First-principles data

We ran DFT-r2SCAN on zinc blende GaN co-doped with 16.7% Zn and 16.7% Ge on the cation sites (cell and ions relaxed to zero stress, single Ga$_{32}$Zn$_8$Ge$_8$N$_{48}$ SQS cell) (remark: not checked against measurements) and found that its a-axis lattice parameter is 4.503 Å. When a Ga atom (neighbours O at 1.89, 1.90, 1.92 and 2.31 Å; nearest metal Ga at 2.70 Å; 2.25 Å from the defect) with the most spin in its sphere at an O vacancy holding one H (charge 0; as H on metal; the missing O was bonded to 2 Ga and 1 Zn; nearest metals Zn at 1.7 Å, Ga at 1.8 Å, Ga at 2.2 Å, Zn at 3.8 Å and Zn at 3.8 Å) in amorphous GaZnO_x (Ga/Zn = 2/1) is calculated with LAK on r2SCAN geometries (remark: a learned potential made the glass; the structure isn't a minimum in HSE06; it may ionize in a larger cell; this form is never the stable one in HSE06), the s-orbital spin population in the atom's PAW sphere is 0.169 electrons, the on-site p spin magnetisation within the PAW radius is 0.108 electrons and the on-site d spin population (PAW sphere) is -0.001 electrons. When Sn at the Ir Σ3 (112)[1$\bar{1}$0] symmetric tilt GB (fcc) (areal solute density 1/0.72 nm⁻²) is calculated with DFT-r2SCAN (remark: only its sign was checked against measurements), the Rice-Wang change in work of separation per solute atom, solute left in its as-cleaved position (negative if embrittling) is -2.23 eV and the areal change in separation energy caused by the solute, with no solute rearrangement to other sites on the fracture surface is -0.49 J/m^2. When substitutional gallium (Ga_Hf) near the interface in an amorphous HfO$_2$-on-In$_3$GaZn$_2$O$_8$ stack, both layers amorphous (2.0 Å deep in the a-HfO$_2$ layer measured from interface 2, bonded to 7 O) is calculated with DFT-HSE06 (remark: one site in one model; this method missed its lab check), the isotropic hyperfine coupling constant A$_{iso}$ of the 17O nucleus with the most spin density, charge state 0 is -51.9 MHz. We ran DFT-r2SCAN on Pca2₁ Hf$_{0.5}$Zr$_{0.5}$O$_2$ with 3.12% Zn on cation sites, compensated by vacancies on 1.56% of O sites ((111) film, +2% biaxial strain, Zr$_{16}$Hf$_{15}$ZnO$_{63}$ SQS cell, homogeneous polarization switching with polar and spacer layers interchanged) (remark: the same calculation in r2SCAN+rVV10 missed its lab check; another path to the same state is lower; real films switch at far lower fields) and found that its intrinsic coercive field from the maximum slope of the switching path, forward is 10.3 MV/cm and its homogeneous-switching coercive field from the path's steepest slope, backward is 9.0 MV/cm. When a fluorine-on-oxygen substitution (FO) in ordered Hf$_{0.5}$Zr$_{0.5}$O$_2$ (space group #7) (polar ortho. phase, Hf and Zr (001) planes stacked alternately, O site of coordination number 3, net charge 0, C1 defect symmetry) is calculated with DFT-r2SCAN, the defect bond length d_F-Zr (shortest) is 2.201 Å and the net spin magnetic moment is 1 μB. When gaseous ZrCl2(OtBu) (name: (tert-butoxo)dichlorozirconium) is calculated with binary-encounter-Bethe (BEB) theory on G0W0 levels//ωB97X-D3(BJ) (remark: not checked against measurements), the total ionisation cross section σ$_{ion}$ for 50 eV electrons is 23.4 Å², the total ionisation cross section σ$_{ion}$ for 70 eV electrons is 24.6 Å², the total ionisation cross section σ$_{ion}$ for 100 eV electrons is 23.8 Å², the total ionisation cross section σ$_{ion}$ for 200 eV electrons is 18.8 Å², the total ionisation cross section σ$_{ion}$ for 500 eV electrons is 11.0 Å² and the total ionisation cross section σ$_{ion}$ for 1000 eV electrons is 6.62 Å². When a C atom (bonded to 1 H at 1.09 Å, 1 C at 1.70 Å and 2 Si at 1.85 Å; 4.1 Å from the defect's centre; 0.1 Å into the amorphous SiO2 from the interface at the Si face (0001) of 4H-SiC) at an O vacancy with added 2 H (charge +2; 1.3 Å into the amorphous SiO2 from the interface at the Si face (0001) of 4H-SiC) in a stack of nitrided SiO2 on the polar faces of 4H-SiC is calculated with PBEsol ΔSCF on HSE06 geometries (remark: atoms' shifts narrowly missed their lab check; one small model of the interface; a final state kept from drawing electrons into an empty level), the C 1s CLS vs. the same atom with the defect absent is 2.10 eV, the initial-state part of the defect-induced C 1s BE shift (same atom, with vs. without the defect) is 2.02 eV and the C 1s ΔBE, final-state part (with defect minus without, same atom) is 0.08 eV. When Sb on Ge's site next to a vacancy of O in rutile GeO2 (space group P42/mnm) (in its lowest form at each charge) is calculated with DD-r2SCAN (remark: not checked against measurements), the lowest diagonal component of the elastic dipole tensor in its principal axes, for charge state +1 and a Fermi level at the valence band edge (positive if it swells the crystal) is 3.7 eV, the intermediate principal value of the elastic dipole tensor (positive = expansive) for charge state +1, Fermi level at the VBM is 11.2 eV and the highest elastic dipole principal value for the defect with charge +1, Fermi level at the top of the valence band (expansion positive) is 17.7 eV. When Si diffusion along the Σ11 (113)[1-10] symmetric tilt grain boundary in bcc Mo is calculated with RPBE (remark: the same calculation in r2SCAN missed its lab check), the solute segregation energy from the preferred site in bulk molybdenum (negative for binding) is -1.26 eV. When the reaction Al(CH3)2Cl* → Al(CH3)Cl* + CH3* on Al/Sc-terminated Al3Sc(111) precovered with 8.6 CH3 per nm² (1.16 nm² cell) is calculated with RPBE//rev-vdW-DF2 (remark: it binds differently on the clean surface), the change in transition-state energy from the clean surface, with both energies relative to the gas is 3.12 eV. When a ruthenium-on-cadmium substitution (RuCd) in zinc-blende CdTe (space group #216) (total magnetic moment 4 μB for q = 0 and 3 μB for q = -1) is calculated with DFT-HSE06 (remark: such values missed their lab check), the emission bandwidth at 0 K for electron capture by a center of charge 0 is 0.11 eV and the free-to-bound emission linewidth at 0 K (hole capture in charge state -1) is 0.10 eV. When the reaction Si-O + H2S → Si-SH + H-O of one molecule with one Si-O bond in borophosphosilicate glass (BPSG) with 3 B and 2 P atoms per 14 Si atoms (Si$_{28}$B$_6$P$_4$O$_{75}$ cell) (pre-reaction complex at one 1.62 Å bond chosen for a low-energy transition state, attacked Si bonded to 4 O, leaving O bonded to 2 Si, Si–O–Si angle 144°) is calculated with r2SCAN+rVV10 (remark: the glass is a bond-switching model), the net charge on the attacked Si by Bader partitioning is 3.27 e, the Bader charge on the leaving O atom is -1.64 e, the atoms-in-molecules (AIM) net charge of the molecule's sulfur is 0.07 e and the atoms-in-molecules (AIM) net charge of the transferred hydrogen is 0.01 e. We ran ωB97M-V//r2SCAN+rVV10 on the etch reaction 1/2 Y2O3(s) + 3 HCl(g) + N2H4(g) → YCl3(N2H4)(g) + 1.5 H2O(g) of bulk Y$_2$O$_3$ crystal (space group Ia-3) (remark: only r2SCAN+rVV10 has a lab check's verdict) and found that its overall reaction energy per removed atom is -0.22 eV. We ran LAK with a full core hole on r2SCAN geometries on an O atom (neighbours Zn at 1.99 Å (which has 4 O), In at 2.17 Å (6 O), In at 2.22 Å (5 O), In at 2.23 Å (6 O)) in amorphous InZnO_x (In/Zn = 5/1) (pristine, quenched model 3, 1 eV broadening, energies calibrated against the measured ZnO peak) (remark: not checked against measurements; a learned potential made the glass) and found that its O K-edge σ$_{abs}$ at peak 1 of 3 is 1.00 Mb, its O K-edge absorption cross section at the 2nd of 3 peaks is 0.70 Mb and its photoabsorption cross-section σ at the 3rd of 3 O K-edge peaks is 0.71 Mb. We ran rev-vdW-DF2 on an ordered monolayer of the carboxylic acid C12H24O2 (R-COOH → RCOO* + ½ H2, R = undecyl) on clean Ag(111) (2-molecule cell, 5.56 molecules/nm²) (remark: this kind of calculation missed its lab check) and found that its film thickness from the topmost atom of the uncoated substrate to the topmost atom of the monolayer, ignoring hydrogen is 15.5 Å.